{"compound": "a-As28Ge35Se37", "method": "r²SCAN", "remark": "a learned potential made the glass", "zero-frequency dielectric constant": 16.218}
{"compound": "a-Al0.64La0.18Y0.18O1.5", "method": "r²SCAN", "remark": "a learned potential made the glass", "zero-frequency dielectric constant": 12.931}
{"compound": "a-Si0.62B0.28Ca0.1OxNy (N/(N+O) = 0.58)", "method": "r²SCAN", "remark": "a learned potential made the glass", "zero-frequency dielectric constant": 6.951}
{"compound": "amorphous La55Al45 oxynitride with 40% N", "method": "r²SCAN", "remark": "a learned potential made the glass", "zero-frequency dielectric constant": 22.246}